At the r2SCAN molecular dynamics level, the recoil ejection of S from the surface of initially clean Mo(100) with 10.1 S atoms added per nm² (kick along the outward normal to the S atom, which has 4 S-Mo bonds to the surface and is outermost, 0.79 nm² cell at 0 K, one trajectory after a recoil of 5.7 eV) shows a restoring force on S at 9.22 fs of 3.12 eV/Å, a restoring force on S at 20.33 fs of 3.31 eV/Å, a restoring force on S at 35.26 fs of 2.50 eV/Å, a restoring force on S at 52.57 fs of 0.90 eV/Å, a restoring force on S at 77.73 fs of 0.45 eV/Å and a restoring force on S at 111.7 fs of 0.12 eV/Å.